Calculated properties

orthorhombic potassium strontium chloride (KSrCl3) (space group Pnma) / r2SCAN+rVV10 / theoretical band gap 6.04 eV